We ran PBEsol on MoNb₂Si₂ in P4/mbm, no. 127 and found that its constant-volume pressure rise per kelvin at room temperature from DFT-PBEsol is 4.45 MPa/K.

We ran G0W0 from r²SCAN on La₂MgO₄ in I4/mmm, no. 139 and found that its minimum direct G0W0 band gap (r2SCAN starting point) is 4.53 eV and its smallest vertical gap minus band gap by single-shot GW on r2SCAN orbitals is 0.18 eV.

When C₄N₃Na in R-3c, no. 167 is calculated with r2SCAN, the mass per unit volume is 1.68 g/cc, the E_compound − E_competing phases is 322 meV/atom and the E_coh is 5.60 eV atom⁻¹.

When CIrY in P4₂/mmc, no. 131 is calculated with r2SCAN, the ΔE_f is -0.62 eV atom⁻¹.

We ran r²SCAN+rVV10 on GaH₄Li in I-4, no. 82 and found that its calculated minimum direct band gap is 5.96 eV.

We ran PBEsol on LaRh₂Si₂ in I4/mmm, no. 139 and found that its room-temperature resistivity is 27.4 μΩ cm.

We ran r2SCAN on CsGaH4 in P42/nmc and found that its magnetic moment per atom is 0.00 μB per atom.

We ran r2SCAN on Li2ZnSe2 in P2/m and found that its magnetic moment per atom is 0.00 μB per atom.

When Sb2IBrF4 in Pm is calculated with HSE06 with spin-orbit coupling, the overall uniaxial spin fraction at the valence band maximum in HSE06 is 87 % and the valley splitting at the valence band maximum (HSE06) is 0.000 meV.

We ran r2SCAN on ClFHRb in Pmc2₁, no. 26 and found that its volume is 21.3 Å3/atom.

When AsBeK in Cmcm, no. 63 is calculated with HSE06, the volume is 26.7 Å3/atom.

We ran a calculation of effective masses (r²SCAN on HSE06's structure, without spin-orbit coupling) on AgO₂Y in P6₃/mmc, no. 194 and found that its m_h* along the lightest direction is 2.24 m₀, its m_h* along the heaviest direction is 6.16 m₀, its energy separation between the highest and second-highest valence bands at the VBM k-point is 0.24 eV, its minimum energy separation to the next conduction band for states near the CBM is 1.03 eV, its closest approach in energy of the top valence band to the next lower band around the VBM is 0.00 eV and its magnitude of the exchange splitting of the conduction band edge is 0.00 eV.